Computed values

We ran HSE06 hybrid DFT on polar o-HfO$_{2}$ co-doped on the cation sublattice with Gd (12.5%) and Nb (12.5%) (at zero stress, single quasirandom Hf$_{24}$Gd$_{4}$Nb$_{4}$O$_{64}$ supercell without domain walls, tensor axes: 1 long axis, 3 along P (P = 0 in fluorite)) (remark: not checked against measurements) and found that its elastic tensor component C$_{44}$ is 86 GPa, its elastic tensor component C$_{55}$ is 65 GPa and its elastic tensor component C$_{66}$ is 112 GPa.

When polar orthorhombic HfO$_{2}$ (Pca2₁) with N on 9.38% of anion sites, charge-compensated by vacancies on 4.69% of O sites (σ = 0, Hf$_{32}$O$_{55}$N$_{6}$ simulation cell, monodomain, direction 1 = longest axis, direction 3 = +P defined from the fluorite structure) is calculated with DFT-LDA (remark: not checked against measurements), the elastic tensor component C$_{44}$ is 76 GPa, the elastic tensor component C$_{55}$ is 76 GPa and the elastic tensor component C$_{66}$ is 106 GPa.

We ran DFT (PBEsol) on orthorhombic Pca2₁ ZrO$_{2}$ (biaxially strained (+3%) (011) film, monodomain state, direction 1 the long axis and direction 3 the polar axis, with P measured from fluorite) (remark: not checked against measurements) and found that its elastic tensor component C$_{44}$ is 75 GPa, its elastic tensor component C$_{55}$ is 51 GPa and its elastic tensor component C$_{66}$ is 95 GPa.

We ran HSE06 hybrid DFT on polar orthorhombic (Pca21) ZrO$_{2}$ with Ce on 18.8% of the cation sites (at zero stress, single quasirandom Zr$_{26}$Ce$_{6}$O$_{64}$ supercell without domain walls, tensor axes: 1 long axis, 3 along P (P = 0 in fluorite)) (remark: not checked against measurements) and found that its elastic tensor component C$_{44}$ is 78 GPa, its elastic tensor component C$_{55}$ is 63 GPa and its elastic tensor component C$_{66}$ is 96 GPa.